Computed values

monoclinic RbP2BiSe6 (space group P21), in the KP2BiSe6 lattice
functional: HSE06@PBE
calculated smallest direct gap: 2.731 eV